breyite (calcium metasilicate) by r2SCAN => percent change of axes for 1 percent of volume (a) 0.38, percent change of axes for 1 percent of volume (b) 0.36, percent change of axes for 1 percent of volume (c) 0.38